Computed values

Within PET-MAD-S 1.6 (machine-learned potential), tetragonal GaAl2N3 (gallium aluminum nitride) (space group #119) is found to have an elastic constant C44 of 180.4 GPa. Within rev-vdW-DF2, W2Mo2SeTe7 (space group P3m1) (+2% biaxial strain in the (0001) plane) is found to have an a-axis lattice constant of 3.587 angstrom, a c-axis length of 27.70 angstrom, a crystallographic density D_x of 8.240 g/cm3, an average nearest-neighbor distance of 2.723 angstrom, a shortest W nearest-neighbour distance of 2.600 angstrom and a longest W–X distance (X = first-shell neighbor) of 2.758 angstrom. Within GFN1-xTB (tight binding), monoclinic TaSi3C2Ge2 (space group #8) is found to have an average DOS within approximately ±0.2 eV of the Fermi level of 0.224 states/eV per atom. Within DFT-PBEsol, monoclinic Li3V3S5Se (space group #8) (+0.75% biaxial strain in the (001) plane) is found to have an average DOS within approximately ±0.4 eV of the Fermi level of 0.501 states/eV per atom, a strain energy of 0.771 meV/atom and a direction-averaged in-plane stress σ_ip (positive for tension) of 1.141 GPa.